Calculated properties

Compound & Space group & Case & Method & Remark & Result \\
\hline
(11-20)-oriented ordered Mg0.8Zn0.2Se surface & R3m & 6.2 Å film & r2SCAN & - & VBM depth below vacuum 6.13 eV \\
δ′-Ti2N & - & Si dopant on a Ti site, 2.78% Si & PBEsol & - & density of states within about 0.4 eV of the Fermi energy 0.480 states/eV per atom \\
SnCu2Br6 & - & neutral vacancy on the Br sublattice in a sheet, 36-atom cell & r2SCAN & - & geometric thickness (center to center of the outermost atoms) 3.889 angstrom; average displacement of first-nearest-neighbor atoms away from the defect site 0.660 angstrom; max. displacement of host atoms 1.196 angstrom \\
ordered In0.875Ga0.125P & Fmm2 & neutral P-on-In antisite defect (site 1 of 3), 32-atom cell, from the pure elements & AM05 & doubtful: it includes the strain energy of another functional's geometry & formation energy E_f 2.23 eV \\
K3TeH & Pm-3m & Bi dopant on a Te site, 1 in 8 & r2SCAN & - & substitution energy E_sub 2.83 eV \\
V4AgTe8 & F-43m & (001) surface, 5.4 Å film & LDA & - & net magnetization 0.45 μB per atom \\
Ti2SrBaO6 & R3m & - & RPA@r²SCAN & - & energy of mixing ΔE_mix (reference states: BaTiO3 and SrTiO3, both in space group R3m) 1.258 meV per atom \\
ordered Hf0.5Ti0.5S2 & C2/m & sheet, 4 layers & r²SCAN+rVV10 & - & calculated energy gap 0.61 eV \\